Calculated properties

Calculations on the breaking of the Sc-O bond in a cluster model of Sc2O3, Sc(OH)2(H2O)-OSc(OH)2(H2O), on reaction with H3PO4 in the aqueous phase (3 additional explicit H₂O, etchant at 1 mol L⁻¹, path starting with binding of the new group at the metal center) with r²SCAN-D4/SMD//B3LYP-D4 (remark: this method missed its lab check; the change with temperature is unreliable; the metal has fewer neighbors than in many solids, so may react far more easily than its film; the metal may hold too few waters; ωB97M-V's barriers on metals are below measured ones; forms with a further bridge, which can be much lower, were left out) yield a per-bond log10 TST rate (rate in s⁻¹) for 1 M etchant at T = 80 °C of 5.4 and a per-bond log10 TST rate (rate in s⁻¹) for 1 M etchant at T = 160 °C of 6.6.
With r²SCAN-D4/SMD//B3LYP-D4, we obtain for Ge–H bond scission by HF(aq) in the Ge(SiH3)(OH)2–H cluster model of SiGe (3 more waters included explicitly, 1 mol dm⁻³ etchant, proceeds directly with no adduct) (remark: this method missed its lab check; the change with temperature is unreliable; a lower path may exist; ωB97M-V's barriers for Ge and SiGe are far above those from measured etch rates) a per-bond log10 TST rate (rate in s⁻¹) for 1 M etchant at T = 80 °C of -1.7.